Calculated properties

According to DFT (PBEsol), Mn₂RuAl₃ [P4/mmm] has a calculated density of 6.306 g/cm³, a mean NN distance of 2.536 Å, a lattice constant a of 2.931 Å, a unit-cell edge length c of 8.948 Å and a ⟨dNN⟩ (Ru site, 8-fold coordination) of 2.532 Å.
At the DFT (r2SCAN) level, CaC4Se4 [I41/amd] shows a calculated density of 2.720 g/cm³, a mean NN distance of 1.742 Å, a lattice constant a of 9.344 Å, a unit-cell edge length c of 11.30 Å and a mean first-shell distance ⟨R⟩ for the Se site of 1.844 Å.
According to DFT (r2SCAN), W₃NbSi₂C₆ [P3m1] has a calculated density of 8.774 g/cm³, a mean NN distance of 1.972 Å, a lattice constant a of 3.155 Å, a unit-cell edge length c of 16.97 Å and a ⟨dNN⟩ (Nb site, 4-fold coordination) of 2.077 Å.
According to DFT (r2SCAN), MgIn₂Hf₃Ir₆ [Immm] has a calculated density of 16.19 g/cm³, a mean NN distance of 2.771 Å, a lattice constant a of 4.359 Å, a lattice parameter b of 6.994 Å, a unit-cell edge length c of 13.07 Å and an avg. distance from Mg to its 8 NNs of 2.761 Å.
At the hybrid DFT (HSE06) level, Zn3Se2Te [Imm2] shows a calculated density of 5.330 g/cm³, a mean NN distance of 2.498 Å, a lattice constant a of 4.142 Å, a lattice parameter b of 12.41 Å, a unit-cell edge length c of 5.838 Å and a ⟨dNN⟩ (Zn site, 4-fold coordination) of 2.535 Å.
At the hybrid DFT (HSE06) level, SrCa₂Zr₃N₆ [C2/m] shows a calculated density of 5.335 g/cm³, a mean NN distance of 2.300 Å, a lattice constant a of 5.756 Å, a lattice parameter b of 9.970 Å, a unit-cell edge length c of 6.014 Å and a cell angle beta (conventional cell) of 108.6 °.
At the DFT (r2SCAN) level, aluminium niobate [F4̄3m] shows a calculated density of 2.158 g/cm³, a mean NN distance of 1.761 Å, a lattice constant a of 8.271 Å and a min. NN distance for Al of 1.746 Å.
At the hybrid DFT (HSE06) level, ordered LuIn₀.₅Ga₀.₅N₂ [Amm2] shows a calculated density of 8.125 g/cm³, a mean NN distance of 2.080 Å, a lattice constant a of 3.512 Å, a lattice parameter b of 7.038 Å, a unit-cell edge length c of 9.765 Å and a ⟨dNN⟩ (Lu site, 4-fold coordination) of 2.187 Å.